Within PET-OMat-S (machine-learned potential), Cu2Si in P4/nmm is found to have a lowest ω_opt(Γ) (< 0 if imaginary) of 92.32 cm-1.